Simulation summary

| compound | symmetry | system | theory | remark | result |
|---|---|---|---|---|---|
| Al₃AgP₂Se₂ | #115 | - | LDA | doubtful | reciprocal of the direction-averaged inverse hole effective mass 0.452 m_0 |
| MoBa₃O₆ | #12 | +2% biaxial strain in (010), no Poisson relaxation | PBEsol | - | wavenumber of the lowest-lying optical phonon at the Brillouin zone centre (negative if imaginary) 60.04 1/cm; relative permittivity εr (electronic contribution, averaged over directions) 4.869; n∞ (orientational average) 2.207 |
| Ga₅P₄Sb | #82 | - | PBEsol | - | atomic volume 21.5 Å3/atom |
| stolzite (WPbO₄) | - | - | PBEsol | - | wavenumber of the lowest-lying optical phonon at the Brillouin zone centre (negative if imaginary) 52.98 1/cm |